{"formula": "La2Ni3Ge5", "sg": "No. 72", "xc": "r2SCAN meta-GGA", "volume-specific absorption cross-section σ_abs/V of a small sphere in H₂O (400–700 nm) [μm²/μm³]": 15, "volume-specific absorption cross-section σ_abs/V of a small sphere in H₂O (700–1350 nm) [μm²/μm³]": 6.1}
{"formula": "TaNb3Mo8", "sg": "Immm", "xc": "r2SCAN meta-GGA", "volume-specific absorption cross-section σ_abs/V of a small sphere in H₂O (400–700 nm) [μm²/μm³]": 9.8, "volume-specific absorption cross-section σ_abs/V of a small sphere in H₂O (700–1350 nm) [μm²/μm³]": 3.8}
{"formula": "La3Rh3Ga8", "sg": "No. 71", "xc": "r2SCAN meta-GGA", "volume-specific absorption cross-section σ_abs/V of a small sphere in H₂O (400–700 nm) [μm²/μm³]": 13, "volume-specific absorption cross-section σ_abs/V of a small sphere in H₂O (700–1350 nm) [μm²/μm³]": 4.5}
{"formula": "HfMoAg", "sg": "No. 129", "xc": "r2SCAN meta-GGA", "volume-specific absorption cross-section σ_abs/V of a small sphere in H₂O (400–700 nm) [μm²/μm³]": 9.7, "volume-specific absorption cross-section σ_abs/V of a small sphere in H₂O (700–1350 nm) [μm²/μm³]": 4.3}
{"formula": "TiRhGe", "sg": "No. 62", "xc": "r2SCAN meta-GGA", "volume-specific absorption cross-section σ_abs/V of a small sphere in H₂O (400–700 nm) [μm²/μm³]": 13, "volume-specific absorption cross-section σ_abs/V of a small sphere in H₂O (700–1350 nm) [μm²/μm³]": 3.7}
{"formula": "Ba2AlTe3O12", "sg": "No. 166", "xc": "r2SCAN meta-GGA", "volume-specific absorption cross-section σ_abs/V of a small sphere in H₂O (400–700 nm) [μm²/μm³]": 0.57, "volume-specific absorption cross-section σ_abs/V of a small sphere in H₂O (700–1350 nm) [μm²/μm³]": 6.1}
{"formula": "Ni3MoTe4", "sg": "P-43m", "xc": "r2SCAN meta-GGA", "volume-specific absorption cross-section σ_abs/V of a small sphere in H₂O (400–700 nm) [μm²/μm³]": 18, "volume-specific absorption cross-section σ_abs/V of a small sphere in H₂O (700–1350 nm) [μm²/μm³]": 4.3}
{"formula": "Ti2RuIn", "sg": "P4/mmm", "xc": "r2SCAN meta-GGA", "volume-specific absorption cross-section σ_abs/V of a small sphere in H₂O (400–700 nm) [μm²/μm³]": 11, "volume-specific absorption cross-section σ_abs/V of a small sphere in H₂O (700–1350 nm) [μm²/μm³]": 3.1}
{"formula": "Cr4Al3", "sg": "No. 139", "xc": "r2SCAN meta-GGA", "volume-specific absorption cross-section σ_abs/V of a small sphere in H₂O (400–700 nm) [μm²/μm³]": 8.4, "volume-specific absorption cross-section σ_abs/V of a small sphere in H₂O (700–1350 nm) [μm²/μm³]": 2.6}
{"formula": "Sc4Pt5", "sg": "No. 193", "xc": "r2SCAN meta-GGA", "volume-specific absorption cross-section σ_abs/V of a small sphere in H₂O (400–700 nm) [μm²/μm³]": 15, "volume-specific absorption cross-section σ_abs/V of a small sphere in H₂O (700–1350 nm) [μm²/μm³]": 4.3}
{"formula": "Nb2RhCu", "sg": "No. 123", "xc": "r2SCAN meta-GGA", "volume-specific absorption cross-section σ_abs/V of a small sphere in H₂O (400–700 nm) [μm²/μm³]": 14, "volume-specific absorption cross-section σ_abs/V of a small sphere in H₂O (700–1350 nm) [μm²/μm³]": 3.2}
{"formula": "La3Ni8Zn3", "sg": "Immm", "xc": "r2SCAN meta-GGA", "volume-specific absorption cross-section σ_abs/V of a small sphere in H₂O (400–700 nm) [μm²/μm³]": 16, "volume-specific absorption cross-section σ_abs/V of a small sphere in H₂O (700–1350 nm) [μm²/μm³]": 4.8}
{"formula": "SrMgZnIn2", "sg": "No. 119", "xc": "r2SCAN meta-GGA", "volume-specific absorption cross-section σ_abs/V of a small sphere in H₂O (400–700 nm) [μm²/μm³]": 16, "volume-specific absorption cross-section σ_abs/V of a small sphere in H₂O (700–1350 nm) [μm²/μm³]": 7.4}
{"formula": "MgNi4Al3", "sg": "No. 166", "xc": "r2SCAN meta-GGA", "volume-specific absorption cross-section σ_abs/V of a small sphere in H₂O (400–700 nm) [μm²/μm³]": 22, "volume-specific absorption cross-section σ_abs/V of a small sphere in H₂O (700–1350 nm) [μm²/μm³]": 8.5}
{"formula": "SrCuSb2", "sg": "No. 129", "xc": "r²SCAN+rVV10", "volume-specific absorption cross-section σ_abs/V of a small sphere in H₂O (400–700 nm) [μm²/μm³]": 25, "volume-specific absorption cross-section σ_abs/V of a small sphere in H₂O (700–1350 nm) [μm²/μm³]": 5.5}
{"formula": "NaCl3", "sg": "No. 223", "xc": "r2SCAN meta-GGA", "volume-specific absorption cross-section σ_abs/V of a small sphere in H₂O (400–700 nm) [μm²/μm³]": 84, "volume-specific absorption cross-section σ_abs/V of a small sphere in H₂O (700–1350 nm) [μm²/μm³]": 7.9}